First-principles data

We ran HSE06 on tetragonal BaLa2S4 (barium lanthanum sulfide) (space group No. 122) and found that its calculated largest energy gap near the Fermi level is 3.033 eV and its calculated E_gap (HOMO-LUMO) is 3.033 eV.
We ran HSE06 on the neutral Ir vacancy (V_Ir) in tetragonal Sr2CaLaIr intermetallic (space group No. 123) (30-atom cell, from the pure elements) (remark: doubtful: it includes the strain energy of another functional's geometry) and found that its defect formation energy is 1.01 eV.
When a slab model of the (110) surface of Ir2CoZn intermetallic (about 8 Å thick) is calculated with N12, the D(E) averaged from about 0.2 eV below to about 0.2 eV above EF is 1.252 states/eV per atom, the spin polarization ratio near the Fermi energy is -27.88 % and the largest single-site spin moment (m_max) is 1.331 μ_B.
We ran r2SCAN on monoclinic ordered Mg0.25Zn0.75Se0.25S0.25Te0.5 (space group No. 5) (remark: doubtful) and found that its hole effective mass mh* harmonically averaged over directions is 0.372 m0.
When the (001) surface of orthorhombic Mn5Co6Si (manganese cobalt silicide) (space group No. 71) (5.9 Å film) is calculated with r2SCAN, the magnetic moment per atom is 2.28 μB per atom.
We ran HSE06 on a neutral Cu vacancy in AuCuNi3Sn2 (space group P1) (35-atom cell) and found that its D(E) averaged from about 0.4 eV below to about 0.4 eV above EF is 0.432 states/eV per atom.
We ran HSE06 on Ti incorporated on the Ta sublattice (Ti_Ta) in triclinic TaNb5As2P4 (space group No. 1) (1 in 4) and found that its calculated E_gap (HOMO-LUMO) is 0.000 eV.
When orthorhombic Na2CuAs (sodium copper arsenide) (space group No. 63) is calculated with DD-RSH-CAM, the calculated largest energy gap near the Fermi level is 1.543 eV and the calculated E_gap (HOMO-LUMO) is 1.543 eV.
When Al incorporated on the Pb sublattice (Al_Pb) in tetragonal Pb2CdS2Se (space group No. 139) (1 in 10) is calculated with HSE06, the D(E) averaged from about 0.4 eV below to about 0.4 eV above EF is 0.172 states/eV per atom.
We ran PBEsol on CaPt3Ga2 (space group P6/mmm) and found that its bulk modulus is 152 GPa.
When tetragonal Cs2UI5Br (space group No. 107) is calculated with rMS-RPBEl (remark: doubtful: it includes the strain energy of another functional's geometry), the ΔH_mix relative to Cs2UBr6 (Fm-3m) and Cs2UI6 (Fm-3m) is -3.809 meV atom⁻¹.
We ran TM on In2Al2BAs5 (space group R3m) and found that its calculated bandgap energy is 0.00 eV.